DFT results

Compound; System; Method; Remark; log10(reaction probability per collision from the gas) at 300 °C, site blocking by the layer ignored
surface reaction HCHO* → HCO* + H* over Rh(111) at a Me-amd coverage of 2.5 per nm²; 1.57 nm² cell, Me-amd: N,N'-dimethylacetamidinate; harmonic transition-state theory on rev-vdW-DF2; "this method missed its lab check on clean surfaces' barriers; any barrier to entering the layer is left out"; 0.0
the reaction CH3CH(CH3)OH* → CH3CH(CH2)OH* + H* on Ir(111) precovered with 2.9 PF3 per nm²; 1.03 nm² cell; harmonic transition-state theory on r2SCAN+rVV10//rev-vdW-DF2; "the same calculation in rev-vdW-DF2 missed its lab check on clean surfaces' barriers; any barrier to entering the layer is left out; may be too fast, as any rise to the separated fragments isn't counted"; -0.3
reaction Ru(tmm)(CO)3* → Ru(tmm)(CO)2* + CO* on Ru(10-15) precovered with 2.4 tmm per nm²; 1.69 nm² cell, tmm: trimethylenemethane; harmonic transition-state theory on rev-vdW-DF2; "this method missed its lab check on clean surfaces' barriers; may be too fast, as any rise to the separated fragments isn't counted"; 0.0
the reaction MoO2(acac)2* → MoO(acac)2* + O* on Mo(110) precovered with 1.1 acac per nm²; 1.75 nm² cell, acac: acetylacetonate; harmonic transition-state theory on rev-vdW-DF2; "this method missed its lab check on clean surfaces' barriers; the saddle has no imaginary mode on a rigid slab; the search may have missed a lower arrangement of the layer; may be too fast, as any rise to the separated fragments isn't counted"; 0.0